Calculated properties

r2SCAN+U run on RbHg2TiF6 [P312] finished: ΔEf = -2.71 eV/atom
GW (G0W0@r2SCAN) run on cubic sodium tetraselenophosphate [I-43m, #217] finished: computed bandgap = 2.96 eV
r2SCAN run on OsNiPa [Imma, #74] finished: density ρ = 16.34 g/cm^3, formation energy ΔEcp relative to the most competing phases = 17 meV per atom, cohesive energy (E_coh) = 6.78 eV/atom, density of states at the Fermi level = 0.93 per eV per atom
r2SCAN run on Cu2Mg3Si [P-3m1, #164] finished: mean atomic volume = 16.0 Å³/atom